compound; symmetry; case; functional; metastable (0/-1) defect level above the top of the valence band [eV]; metastable (0/-1) defect level below the bottom of the conduction band [eV]
monoclinic hafnia; No. 14; Li interstitial next to a Mg-for-Hf substitution (Liᵢ–Mg_Hf); HSE06; 0.67; 5.02